Computed values

dried a-SiO2 slab with a free OH coverage of 1.4 nm⁻² and strained Si exposed at the surface, C atom (bonded to 3 C) of intact adsorbed benzaldehyde, adsorbed at an areal density of 0.69/nm²
functional: PBEsol ΔSCF on r2SCAN+rVV10 geometries
remark: its lab check passed, but had no case like this; one small patch, and a learned potential made the glass; the surface is metastable, as it has a lower form; at best metastable, as a reacted form is lower
C 1s XPS binding energy referred to the vacuum level of the surface before adsorption and calibrated to a single measured peak: 291.62 eV

adsorbate-free Si0.5Ge0.5(100) with p(2×2) dimer buckling, one impact of a neutral 25 eV Ar atom, incident along the normal, on a line that passes 0.80 Å from Ge at the top and 1.81 Å from Ge 1.5 Å below the top, slab at 0 K
functional: r2SCAN molecular dynamics
remark: not checked against measurements; one trajectory, not a mean
outgoing kinetic energy of the scattered argon projectile: 4.76 eV
ratio of outgoing to incoming kinetic energy for scattered argon: 19.0 %
angle of emergence of the backscattered Ar from the normal: 25 deg
θ_scat of reflected Ar (measured from the incident direction): 155 deg

sapphire (Al2O3), point defect F_O, charge 0, spin 1/2, about C2 symmetry, nucleus: O with 4 Al at 1.82 to 2.03 Å, 1.99 Å from the atom with the most spin, mean of 2 alike
functional: DFT-HSE06
remark: this charge is never the stable one
p-projected spin magnetization within the atom's PAW sphere: 0.043 electrons

single hafnium atom on free-standing graphene with a divacancy whose 4 rim carbons each carry one H
functional: HSE06+rVV10 on r2SCAN+rVV10 geometries
remark: the same calculation in r2SCAN+rVV10 missed its lab check
saddle-point energy for permeation relative to the free atom: -2.13 eV
energy difference between the penetration transition state and an adatom on the pristine sheet, positive if the transition state is higher: -0.51 eV

H_fcc/Ru(0001) at θ_H = 1, Si atom (in C6H19N2Si, which has no bond to the surface; bonded to 2 N and 2 C) of reacted SiMe2(NMe2)2 (turned into C6H19N2Si (with H from the slab, with no bond to the surface)), adsorbed at an areal density of 0.99/nm²
functional: r2SCAN ΔSCF on r2SCAN+rVV10 geometries
remark: its lab check passed, but had no case like this; other products may be lower; the hole is probably overscreened in this small cell; a charge-transfer final state, so the main line may lie higher
BE(Si 2p3/2) relative to the Fermi edge with single-line experimental calibration: 103.06 eV

gas-phase dissociation InEtCl⁻ → InEt⁻ + Cl
functional: ωB97M-V//ωB97X-D3(BJ)
remark: not checked against measurements
energy of dissociation at 0 K: 4.78 eV

CaHfO3 perovskite, orthorhombic Pnma, zero stress
functional: r2SCAN+rVV10
remark: not checked against measurements
ECoN(Hf): 6
largest hafnium shift from the ideal position: 0.00 Å
largest oxygen shift from the ideal position: 0.62 Å

amorphous In-Ga-Zn-O (In:Ga:Zn = 2:1:1), O atom (bonded to 3 In and 1 Ga at 1.94 to 2.27 Å), defect-free, melt-quenched sample 6
functional: r2SCAN with semicore states
remark: such values missed their lab check; a learned potential made the glass
¹⁷O NMR quadrupolar coupling parameter C_Q: -2.35 MHz

bare (110)-oriented tungsten surface, I atom (bonded to 3 W of the surface; one of 2 alike) of reacted SiH2I2 (split into SiH2 (on W) and 2 × I (on W)), adsorbed at an areal density of 0.88/nm²
functional: r2SCAN ΔSCF on r2SCAN+rVV10 geometries
remark: its lab check passed, but had no case like this; other products may be lower
BE(I 3d5/2) relative to the Fermi edge with single-line experimental calibration: 620.34 eV

4H-SiC, point defect Cr_C, at the 2a Wyckoff position with 4 Si nearest neighbours, average distance 1.89 Å
functional: DFT-HSE06
nearest-neighbour Cr–Si distance, charge state 0: 2.14 Å
magnitude of the Cr displacement from its lattice site for defect charge 0: 1.09 Å
nearest-neighbour Cr–Si distance, charge state -1: 2.09 Å
magnitude of the Cr displacement from its lattice site for defect charge -1: 1.10 Å

gas-phase reaction Ti(NMe2)3(NEt2) → Ti(NHEt)(NMe2)3 + C2H4
functional: ωB97M-V//PBE0-D3(BJ)
remark: not checked against measurements
one-step enthalpic barrier at 298 K: 267.9 kJ/mol
activation Gibbs energy ΔG‡ at 298 K and 1 bar for a single step: 273 kJ/mol
activation Gibbs energy ΔG‡ at 500 K and 1 bar for a single step: 275 kJ/mol
activation Gibbs energy ΔG‡ at 700 K and 1 bar for a single step: 276 kJ/mol

Nb (space group Im-3m)
functional: PBEsol on rescaled r2SCAN geometries
remark: not checked against measurements
bulk ballistic G/A along [10-1] (T = 300 K): 1.91 ×10¹⁵ S/m²